Task: estimate the r2SCAN+U result for PtW₇O₂₄ (space group P1̄).
Answer: volume 12.9 Å³/atom

Q: What does r2SCAN+rVV10 give for KDyTe₂ (space group R3̄m)?
A: The volume is 34.7 Å³/atom.